Computed values

## ordered CaZn₀.₅Cd₀.₅P (space group P2/m), 2 + 2 superlattice
HSE12 results
onset of strong absorption (10 per μm): 2.545 eV
reflectance at 589 nm: 33.12 %
refractive index at 589 nm: 3.708
extinction coefficient at 589 nm: 0.104
refractive index at 193 nm: 1.129
extinction coefficient at 193 nm: 1.955

## ST12 germanium
HSEsol results
onset of strong absorption (10 per μm): 1.465 eV
reflectance at 589 nm: 56.85 %
refractive index at 589 nm: 6.173
extinction coefficient at 589 nm: 2.404
refractive index at 193 nm: 0.965
extinction coefficient at 193 nm: 2.616
experiment: Ge (Fd-3m): refractive index = 4 (rounded)

## ordered Zn₀.₅Cd₀.₅Se₀.₂₅Te₀.₇₅ (space group R3m), 4 + 4 superlattice
CAM-B3LYP results
remark: doubtful: the k-mesh, or the interpolation on it, may be too coarse
onset of strong absorption (10 per μm): 4.728 eV

## Al₂Cl₂SSe (space group Pm)
rev-vdW-DF2 results
onset of strong absorption (10 per μm): 4.250 eV
reflectance at 589 nm: 14.49 %
refractive index at 589 nm: 2.229
extinction coefficient at 589 nm: 0.000
refractive index at 193 nm: 1.865
extinction coefficient at 193 nm: 1.523